DFT results

compound & symmetry & system & theory & remark & result \\
\hline
Ga₂S₃TeTl₂ & P3m1 & at p = 1 GPa & rVV10 & - & volume 27 Å³ per atom \\
GeHf₂O₈Si & I4̄m2 & - & DFT-LDA & - & average high-frequency dielectric constant 4.119; direction-averaged n(0) 2.030; ne − no 0.080 \\
La2TiNbGe2 & P-4m2 & -1% biaxial strain in the (001) plane & MACE-MPA-0 (machine-learned potential) & - & strain-induced change in total energy 1.763 meV/atom; mean in-plane stress σ∥ (positive = tensile) -1.237 GPa \\
CdHgS₄Zn₂ & I4̄ & using the CdHgZn₂Se₄ cell parameters & PET-OMAD-S (machine-learned potential) & without LO-TO splitting & highest phonon wavenumber at q = 0 (without LO–TO splitting) 250 cm-1 \\
ordered Nb₀.₅Ta₀.₅Mo₂ & Cmmm & - & DFT (r2SCAN) & - & lowest zone-center optical phonon frequency (negative if imaginary) 162.4 cm-1 \\
MnPbO3 & R-3 & - & DFT (PBEsol) & - & heat of formation -1.6 eV per atom \\
InSiTi₂ & P4/mmm & - & DFT (r2SCAN) & - & mass density 5.970 g cm⁻³; average nearest-neighbour interatomic distance 2.726 Å; lattice parameter along the a axis 2.881 Å; c lattice constant 7.996 Å; mean distance between the silicon site and the 12 closest atoms 2.743 Å \\
CdS₂Se₂Zn₃ & R3m & - & DFT-LDA & - & CBM effective mass 0.10 m_0 \\
AgCaIS & R3̄m & - & DFT-LDA & - & directional harmonic mean hole mass ⟨1/mh*⟩⁻¹ 0.964 m_0 \\
Mo3Ir & Pm-3n & -1% uniaxial strain along [111] & PET-OMat-S (machine-learned potential) & - & strain-induced change in total energy 0.854 meV/atom; uniaxial stress σ (positive in tension) -1.823 GPa \\
ClF₃PdRb₂ & Amm2 & - & PET-MAD-S 1.6 (machine-learned potential) & without LO-TO splitting & highest phonon wavenumber at q = 0 (without LO–TO splitting) 503 cm-1 \\
ordered Al₁.₅In₀.₅S₃ & Cm & +3% biaxial strain parallel to (001) & DFT (PBEsol) & - & volume 26 Å³ per atom \\
Al₂N₅Sc₂Y & R3̄m & - & hybrid DFT (HSE06) & - & CBM effective mass 0.33 m_0 \\
AsMnOSc & P4/nmm & - & DFT (r2SCAN) & - & lattice parameter along the a axis 3.809 Å; c lattice constant 8.499 Å; mass density 5.141 g cm⁻³; average nearest-neighbour interatomic distance 2.303 Å; shortest As–neighbor distance in the first coordination shell 2.488 Å; first-shell As bond distance (max.) 2.488 Å \\
TaWSi2C4 & P3m1 & - & MS-PBEl & - & calculated energy band gap 0.0 eV \\
Cu₂GeS₃ & Cmc2₁ & - & DFT (r2SCAN) & without LO-TO splitting & highest phonon wavenumber at q = 0 (without LO–TO splitting) 404 cm-1 \\